Computed values

Formula  Symmetry  Method  Formation energy per atom [eV/atom]
CaRh2O4  Pnma  r²SCAN+rVV10  -1.7